DFT (r2SCAN) predicts that Ag3 Au1 Sr2 (Cm) has a DOS at E$_F$ of 0.33 per eV per atom.
DFT (r2SCAN) gives PbZrF$_6$ (lead hexafluorozirconate) (Cmme) an avg. Bader vol. (Pb) of 20.6 Å^3, an avg. Bader vol. (Zr) of 9.3 Å^3 and an avg. Bader vol. (F) of 13.8 Å^3.
r2SCAN+rVV10 shifted to the HSE06 gap gives Ba2 Br2 Hg1 O2 (C2/m) a refractive index extrapolated to infinite wavelength of 1.92, an electronic dielectric constant of 3.67, a refractive index at 589 nm of 1.96, a long-wavelength Δn of 0.064, a double refraction for 589 nm light of 0.069 and an Abbe coefficient of 33.
DFT (r2SCAN) predicts that Ga5 Ir2 Y1 (Immm) has a C$_{44}$ of 36.5 GPa, a C$_{55}$ of 43.3 GPa and a C$_{66}$ of 46.5 GPa.
DFT (r2SCAN) gives Ag1 Mn1 Sc2 (P4/mmm) a compression modulus of 74 GPa.
DFT (r2SCAN) gives the 193Ir Mössbauer spectrum of Cr1 Ir1 P2 Sr1 (I$\bar{4}$m2) an Ir IS vs. Ir metal of -0.16 mm/s.
r2SCAN + SOC predicts that C$_{15}$H$_{13}$BrO$_4$ (P$\bar{1}$) has a valence-band spin splitting of 0.00 meV, a coefficient α of the SOC-induced valence-band spin splitting of 0.00 eV Å, a spin splitting Δ$_{CB}$ of 0.00 meV and a k-linear conduction-band spin-splitting coefficient of 0.00 eV Å.
DFT (r2SCAN) gives Al6 Pd1 (Cmcm) a DOS at E$_F$ of 0.38 per eV per atom.
DFT (r2SCAN) gives Gd1 Zn2 (Imma) a real part ε$_1$ of the complex permittivity for 633 nm light of -6.2 and an Im(ε) at 633 nm of 16.
DFT (r2SCAN) predicts that Fe1 Hf8 Zn2 (C2/m) has a partial DOS of Hf 5d states at E$_F$ per eV and Hf atom of 0.59, a partial DOS of Fe 3d states at E$_F$ per eV and Fe atom of 0.51 and a partial DOS of Zn 3d states at E$_F$ per eV and Zn atom of 0.015.
DFT (r2SCAN) predicts that Al1 Co2 Mn1 (Fm$\bar{3}$m) has a closest Co–Al contact distance of 2.45 Å and a closest Co–Mn contact distance of 2.45 Å.
DFT (r2SCAN) gives Sc6CoSn2 (P-62m) a size of the spin moment per cobalt atom with spin-orbit interaction included of 0.56 μB and a net spin moment with SOC of 2.81 μB per formula unit.